In3GaSe2S2 in R3m, no. 160, at 1.5 GPa / HSE06+D3(BJ) / lowest optical phonon at the zone centre (negative if imaginary): 29.12 cm⁻¹
Mo4ZnC2P in P-6m2, no. 187, on the lattice of Nb4ZnC2P / r2SCAN meta-GGA / calculated band gap: 0.00 eV
Pd4CuIn in P3m1, no. 156 / SevenNet-0 (machine-learned potential) / formation energy: -0.02 eV per atom
Na2LiTaO4 in Cm, no. 8 / r2SCAN meta-GGA / highest zone-centre vibration of the computed cell: 734.2 cm⁻¹
Ga2Al2AsSb3 in P3m1, no. 156 / PET-OMat-S (machine-learned potential) / elastic constant C44: 24.04 GPa / Poisson's ratio (Hill average): 0.254 / Vickers hardness (empirical estimate): 4.282 GPa / longitudinal speed of sound in a polycrystal: 4.330 km/s / transverse speed of sound in a polycrystal: 2.486 km/s / elastic Debye temperature: 268.6 K
In2S3 in C2/m, no. 12, +3% biaxial strain in the (001) plane, other dimensions held / DFT (PBEsol) / calculated smallest direct gap: 1.024 eV; vs expt.: unstrained In2S3 (β, tetragonal, spinel type, I41/amd): smallest direct gap = 2.03 eV
CrNi3Zn2 in P4/mmm / AM05 / density of states within about 0.2 eV of the Fermi level: 0.669 states/eV per atom
La6In2NO in Fm-3m, no. 225 / r2SCAN meta-GGA / volume: 26.7 Å³ per atom
Hf8CN in Fm-3m, no. 225 / DFT (PBEsol) / lowest optical phonon at the zone centre (negative if imaginary): 61.59 cm⁻¹
Y2N in R-3m, no. 166 / DFT (PBEsol) / phonon-limited resistivity at 300 K: 38.7 μΩ cm
Al3PSb2 in P3m1, no. 156, -1.6% uniaxial strain along [0001] / DFT (PBEsol) / lowest optical phonon at the zone centre (negative if imaginary): 34.65 cm⁻¹ / mean lattice thermal conductivity at 300 K: 18.49 W/(m K) / lattice thermal conductivity across the c axis at 300 K: 21.15 W/(m K) / mean lattice thermal conductivity at 300 K with a single isotope of each element: 18.72 W/(m K)
Ni3AuIn8 in Pm-3m, no. 221 / DFT (PBEsol) / bulk modulus: 87 GPa